Calculated properties

Calculations on a Ge$_{\mathrm{Sb}}$ center in monoclinic MgPt$_{7}$Sb$_{2}$P$_{2}$ [C2/m, no. 12] (1 of 8 replaced) with DFT (r2SCAN) yield a mean density of states in a window of roughly ±0.4 eV centred on E$_{F}$ of 0.373 states/eV per atom.
Calculations on a Si$_{\mathrm{Ge}}$ center in cubic Mn$_{2}$CoGe [F$\bar{4}$3m, no. 216] (1 of 8 replaced) with BEEF-vdW (remark: doubtful: the run may have ended in a false, metastable or unconverged electronic or spin state) yield a mean density of states in a window of roughly ±0.4 eV centred on E$_{F}$ of 1.323 states/eV per atom, a spin polarisation in the vicinity of the Fermi level of -23.86 %, a net spin magnetic moment per cell of 51.46 μ_B and a highest spin moment of any atom of 2.858 μ_B.
With DFT (r2SCAN), we obtain for monoclinic Mo$_{2}$Ru$_{3}$Co [Cm, no. 8] a mean density of states in a window of roughly ±0.4 eV centred on E$_{F}$ of 0.977 states/eV per atom, a spin polarisation in the vicinity of the Fermi level of -8.43 % and a highest spin moment of any atom of 1.623 μ_B.
With DFT (PBEsol), we obtain for an As$_{\mathrm{Ga}}^{0}$ center (next to 1 N) in monoclinic Ga$_{3}$B$_{5}$N$_{4}$As$_{4}$ [Cm, no. 8] (32-atom supercell) (remark: doubtful: this method may have relaxed the cell to another structure than the given one) a mean density of states in a window of roughly ±0.4 eV centred on E$_{F}$ of 0.113 states/eV per atom.
Calculations on a N$_{\mathrm{O}}$ center (site 3 of 3) in monoclinic Ba$_{6}$O$_{5}$F [C2/m, no. 12] (1 of 15 replaced) with hybrid DFT (HSE06) yield a mean density of states in a window of roughly ±0.4 eV centred on E$_{F}$ of 0.144 states/eV per atom.
With AM05, we obtain for a Co$_{\mathrm{Fe}}$ center in monoclinic Sc$_{3}$FeSi$_{3}$ [C2/m, no. 12] (1 of 6 replaced) a mean density of states in a window of roughly ±0.4 eV centred on E$_{F}$ of 0.649 states/eV per atom.
Calculations on an Au$_{\mathrm{Zn}}^{0}$ center in rhombohedral Au$_{4}$AgZn$_{2}$Al [R$\bar{3}$m, no. 166] (32-atom supercell) with r2SCAN+SOC yield a mean density of states in a window of roughly ±0.4 eV centred on E$_{F}$ of 0.259 states/eV per atom.
With DFT (r2SCAN), we obtain for tetragonal Hf$_{6}$TiN$_{7}$ [I4/mmm, no. 139] a mean density of states in a window of roughly ±0.4 eV centred on E$_{F}$ of 0.327 states/eV per atom.
Calculations on a Be$_{\mathrm{Fe}}$ center in cubic CoFe [Pm$\bar{3}$m, no. 221] (1 of 16 replaced) with DFT-LDA yield a mean density of states in a window of roughly ±0.4 eV centred on E$_{F}$ of 0.971 states/eV per atom, a spin polarisation in the vicinity of the Fermi level of -60.29 %, a net spin magnetic moment per cell of 65.23 μ_B and a highest spin moment of any atom of 2.582 μ_B.
Calculations on SrAgSi [P63/mmc] with vdW-DF3-opt2 yield a mean density of states in a window of roughly ±0.4 eV centred on E$_{F}$ of 0.715 states/eV per atom.
With SG4, we obtain for a C$_{\mathrm{i}}^{0}$ center in rhombohedral Y$_{5}$CN$_{4}$ [R$\bar{3}$m, no. 166] (30-atom supercell) a mean density of states in a window of roughly ±0.4 eV centred on E$_{F}$ of 0.115 states/eV per atom.
Calculations on a Co$_{\mathrm{Ir}}$ center in cubic CaIrP [P2$_{1}$3, no. 198] (1 of 8 replaced) with DFT (r2SCAN) yield a mean density of states in a window of roughly ±0.4 eV centred on E$_{F}$ of 0.252 states/eV per atom.